Computed values

ScPdNi4 (space group #216)
functional: optPBE-vdW
density of states within about 0.4 eV of the Fermi level: 1.337 states/eV per atom

MgLa12In3 (space group #123), neutral missing La atom (VLa) (site 4 of 5), periodic cell with 32 atoms
functional: mBEEF
density of states within about 0.4 eV of the Fermi level: 1.284 states/eV per atom

ordered Zr0.5Ti0.5Se2 (space group #10), Sc atom occupying a Ti lattice site (ScTi), 1 in every 4 substituted
functional: TM
density of states within about 0.4 eV of the Fermi level: 0.209 states/eV per atom

Sr2Cu4GeP3 (space group P-4m2), Sb substituting for P (4-fold site), 1 in 12
functional: DFT-LDA
density of states within about 0.4 eV of the Fermi level: 0.296 states/eV per atom